Calculated properties

compound, case, method, remark, result
Si(100)-2×1 with each dimer capped by one NH2 and one H and all NH2 aligned along one side of the row, "etch step (*Si)2(*SiH)Si(NH2) + HF(g) + H2O(g) → (*Si)2(*SiH)SiF + H2O(g) + NH3(g) (HF replacing NH2, with H2O as the proton's relay), 1.18 nm² slab model", HSE06-D3(BJ)//r2SCAN+rVV10 with a ωB97M-V cluster correction, not checked against measurements, "co-adsorption energy of both molecules before reaction (negative if bound) -1.28 eV; reaction energy (from the separated reactants to the separated products) -0.81 eV; reaction energy (from the separated reactants to the adsorbed products, before desorption) -1.52 eV; desorption energy of both gaseous products 0.71 eV"
the reaction CCHCCO* → CCHC* + CO* on Ru(10-11), -, rev-vdW-DF2, -, C-C distance in the transition state (breaking bond) 1.78 Å; magnitude of the transition state's imaginary frequency (rigid slab) 374 cm-1; net Bader charge on the adsorbate in the transition state -1.12 e; zero-point correction to the forward barrier -0.05 eV